Computed values

harmonic transition-state theory on optB88-vdW//rev-vdW-DF2 gives the reaction C6H6* → CHCHCHCHCHCH* on Mo(110) (remark: the same calculation in rev-vdW-DF2 missed its lab check on barriers) a log10 of the forward rate constant in s⁻¹ (200 °C) of 2.1, a log10 of the forward rate constant in s⁻¹ (300 °C) of 4.0, a log10 of the forward rate constant in s⁻¹ (400 °C) of 5.3, a log10 of the backward rate constant in s⁻¹ (300 °C) of 2.3 and a log10 of the reaction probability per collision from the gas (300 °C) of 0.0.
r²SCAN gives Pt5AgSi (P4/mmm) a lattice constant a of 3.9267 Å and a lattice constant c of 7.0984 Å.